Calculated properties

formula & system & method & remark & in-plane IR intensity per cell (x + y) [km/mol] \\
\hline
clean, 2×1-reconstructed (001) face of silicon & band of the twist of SiH2 bonded to two Si (mixed with the wag of SiH2 bonded to two Si; one mode per cell) at the reacting site after the step Si2H6(g) → Si2H5* + H* (at the two atoms of one dimer (bare Si and bare Si)), 2.4 nm² cell & PBEsol & not checked against measurements; the product may have lower forms; rough, from few k-points & 150 \\